crystal, symmetry, functional, remark, bulk modulus [GPa]
GaInMn₂La₆S₁₄, "P3, no. 143", HSE06 hybrid DFT, not the ground state, 53
Pt₂YBa, "P4/mmm, no. 123", DFT (PBEsol), -, 77
Mn₄NbTi₃, "Pmmm, no. 47", PET-OMat-S (machine-learned potential), -, 172
Pd₃Ni₃Co₂, "P2/m, no. 10", MACE-MPA-0 (machine-learned potential), -, 181
KRbH₂I₄, "I422, no. 97", AM05, -, 7
SnCa₄GeTe₆, "C2/m, no. 12", MACE-MPA-0 (machine-learned potential), -, 40
Al₄Ag₃Co, "C222, no. 21", MACE-MPA-0 (machine-learned potential), -, 104
CuAuNi₂, "P4mm, no. 99", DFT (PBEsol), -, 192
Hf₃N, "R-3c, no. 167", PET-OMAD-S (machine-learned potential), -, 142
Sn₂MnZr₆, "P-62m, no. 189", r2SCAN meta-GGA, -, 111
Ir₅Co₃Mo₈, "Fmm2, no. 42", SevenNet-0 (machine-learned potential), -, 246
FePdNi2Pt, P1, PET-OMat-S (machine-learned potential), -, 160
Ni₂BaGe, "P6₃/mmc, no. 194", DFT (PBEsol), -, 76
SnCsF₂Br, "Cm, no. 8", DFT (PBEsol), -, 10
RaSb₂O₆, "P-31m, no. 162", DFT (PBEsol), -, 91
Zr4PdAu, P4/mmm, PET-MAD-S 1.6 (machine-learned potential), -, 103